We ran TASK on Zr3SeS [Cmcm] and found that its calculated energy gap is 0.00 eV.
We ran r2SCAN on Zn6S3Se2Te [R3m, rhombohedral] and found that its unit cell dimension a is 3.962 Å, its cell length c is 58.36 Å, its mass per unit volume is 4.860 g/cm3 and its nearest-neighbor distance averaged over all atoms is 2.386 Å.